Calculated properties

compound  space group  case  method  ionization potential (IP) [eV]
Cd5 S1 Se2 Te2(11-20) slab  No. 160  film thickness 4.5 Å  PBE  5.64